crystal  symmetry  theory  me* [m₀]
rhombohedral Al2AsSb  R3m  PBE+D3(BJ)  0.11